{"compound": "Rb4In4PoTe3", "space_group": "Cm", "method": "r²SCAN", "volume [Å³/atom]": 40.4}
{"compound": "MgS4Zn3", "space_group": "I-42m, #121", "system": "Se_S, on 1 of 16 sublattice sites", "method": "r²SCAN", "lattice constant a [Å]": 5.477, "lattice constant c [Å]": 10.92, "mean distance from the doped site to its 4 nearest neighbours [Å]": 2.454, "change in volume per atom [%]": 0.992}
{"compound": "(001) AlIn2 surface", "space_group": "C2/c, #15", "system": "11.1 Å thick", "method": "HISS", "calculated band gap [eV]": 0.00}
{"compound": "zinc-blende InAs", "space_group": "F-43m", "system": "P substituting for In, 1 in 16", "method": "TM", "substitution energy [eV]": 2.26}